r2SCAN+rVV10 run on atomic Pd on a single PtS₂ sheet (1T polytype, isolated adatom) finished: distance to the nearest S atom (at the easiest hop's saddle) = 2.31 Å, height above the clean surface's outermost atom (at the easiest hop's saddle) = 1.50 Å, Bader charge (at the easiest hop's saddle) = 0.23 e, magnitude of its Hirshfeld spin moment (at the easiest hop's saddle) = 0.00 μB
r2SCAN+rVV10 run on a single Au adatom on monolayer WS2 under 3% of biaxial tension finished: distance to the nearest S atom (at its lowest site) = 2.32 Å, height above the clean surface's outermost atom (at its lowest site) = 2.28 Å, Bader charge (at its lowest site) = -0.08 e, magnitude of its Hirshfeld spin moment (at its lowest site) = 0.67 μB
r2SCAN+rVV10 run on a single Au adatom on monolayer 1T-ZrS2 (remark: may depend on the cell and k-mesh) finished: distance to the nearest S atom (at its lowest site) = 2.39 Å, height above the clean surface's outermost atom (at its lowest site) = 0.70 Å, Bader charge (at its lowest site) = 0.10 e, magnitude of its Hirshfeld spin moment (at its lowest site) = 0.00 μB
r2SCAN+rVV10 run on atomic Hf on a single HfS₂ sheet (1T polytype, isolated adatom) (remark: may depend on the cell and k-mesh) finished: distance to the nearest S atom (at the easiest hop's saddle) = 2.34 Å, height above the clean surface's outermost atom (at the easiest hop's saddle) = 0.62 Å, Bader charge (at the easiest hop's saddle) = 1.42 e, magnitude of its Hirshfeld spin moment (at the easiest hop's saddle) = 0.23 μB